Calculated properties

Sn2GeSi (Ama2), (100) surface, 8.5 Å film, hydrogen-capped by PET-OMat-S (machine-learned potential) -> surface energy relative to the bulk and H2 molecules 0.134 J/m²